Simulation summary

Calculations on layered lithium cobalt dioxide (R-3m) with DFT (PBEsol) yield a calculated direct gap E_g,dir of 1.020 eV.